Calculated properties

Compound  Space group  System  Functional  Remark  Result  lab value
ZnMgSSe  P3m1  at 1.5 GPa  LDA  -  directionally averaged hole effective mass (harmonic mean) 0.493 m_0  -
Al3PN2  Cmc2_1  -  GGA-PBEsol  doubtful  directionally averaged hole effective mass (harmonic mean) 0.952 m_0  -
Mg4SrBaSb4  C2/m  -  r²SCAN  -  directionally averaged hole effective mass (harmonic mean) 0.258 m_0  -
InB2N2P  P3m1  -  GGA-PBE  -  directionally averaged hole effective mass (harmonic mean) 0.293 m_0  -
wurtzite AlN  P63mc  -1.5% biaxial strain in the (0001) plane  LDA  -  directionally averaged hole effective mass (harmonic mean) 0.802 m_0; elastic strain energy 7.538 meV atom⁻¹; mean in-plane stress (negative in compression) -7.537 GPa  -
AlBP2  P3m1  -  GGA-PBE  -  directionally averaged hole effective mass (harmonic mean) 0.410 m_0  -
Sn3Si5  P-4m2  -  r²SCAN  -  directionally averaged hole effective mass (harmonic mean) 0.145 m_0  -
cubic BAs  F-43m  +3% biaxial strain in the (001) plane  GGA-PBEsol  -  directionally averaged hole effective mass (harmonic mean) 0.211 m_0; arithmetic mean of the Voigt and Reuss shear moduli 118.7 GPa; VRH Young's modulus 266.2 GPa; elastic strain energy 22.18 meV atom⁻¹; mean in-plane stress (negative in compression) 8.347 GPa  unstrained BAs (cubic, F-43m): shear modulus 128 GPa, Young's modulus 388 GPa (single crystal)